DFT results

Q: What does DFT (r2SCAN) give for Mn2Cd5Ga (Pbam) (on the lattice of Mn2Zn5Ga)?
A: The net magnetization is 0.7 μB per atom.

Task: estimate the PET-OMat-S (machine-learned potential) result for Hg₂S₃Sn₂Te (P4mm, #99).
Answer: volume per atom 26 Å³ per atom

Q: What does DFT-PBEsol give for Cr3Ru5 (Cmmm) (on the lattice of Cr3Ni5)?
A: The mean nearest-neighbour (NN) spacing is 2.437 Å and the average of the 12 shortest interatomic distances from the Ru site is 2.483 Å.

Q: What does DFT-PBEsol give for AsGa₄In₃P₆ (R3m, #160) (+3% (0001) biaxial strain, out-of-plane dimension fixed)?
A: The calculated Eg^dir is 0.391 eV.